formula	case	method	remark	²H quadrupolar coupling constant (C_Q) [MHz]	EFG asymmetry parameter η
amorphous InGaZnO4 of low density (5.24 g/cm³)	H atom (of a hydroxyl; nearest O at 0.969 and 2.25 Å; its O has Ga at 1.88 Å (which has 4 O), In at 2.18 Å (6 O)) at interstitial H (charge +1; as a hydroxyl; nearest metals Ga at 2.4 Å, In at 2.6 Å, Zn at 2.7 Å, Ga at 2.9 Å and Zn at 3.4 Å)	DFT (r2SCAN)	such values missed their lab check, which had only other elements; a learned potential made the glass	0.288	0.06
non-crystalline In-Zn oxide of metal composition In:Zn = 5:1	H atom (neighbours In at 1.75 Å (which has 4 O), In at 2.38 Å (5 O); nearest O at 2.66 and 2.88 Å) at an O vacancy holding two H (charge 0; as two H on metals; the missing O was bonded to 3 In; nearest metals In at 2.0 Å, In at 2.3 Å, In at 2.5 Å, Zn at 2.9 Å and In at 3.4 Å)	HSE06 on r²SCAN geometries	such values missed their lab check, which had only other elements; a learned potential made the glass	0.057	0.25
non-crystalline Ga-Zn oxide of metal composition Ga:Zn = 1:5	H atom (of a hydroxyl; nearest O at 0.969 and 2.77 Å; its O has Ga at 1.93 Å (which has 4 O), Zn at 2.07 Å (4 O), Zn at 2.31 Å (5 O)) at interstitial H (charge +1; as a hydroxyl; nearest metals Ga at 2.5 Å, Zn at 2.6 Å, Zn at 2.9 Å, Zn at 2.9 Å and Zn at 3.0 Å)	HSE06 on r²SCAN geometries	such values missed their lab check, which had only other elements; a learned potential made the glass	0.295	0.04
a-In–Ga–Zn–O with cation ratio In:Ga:Zn = 1:3:6	H atom (neighbours Zn at 1.68 Å (which has 4 O), Zn at 1.80 Å (3 O); nearest O at 2.28 and 2.40 Å; H at 1.286 Å) at two interstitial H from a split H2 (charge 0; as one H on metal and a hydroxyl; the metals nearest to either H are Zn at 1.7 Å, Zn at 1.8 Å, Ga at 2.3 Å, Zn at 2.5 Å and In at 2.7 Å)	LAK on r²SCAN geometries	such values missed their lab check, which had only other elements; a learned potential made the glass; the sign means little, as η is near 1	-0.049	0.88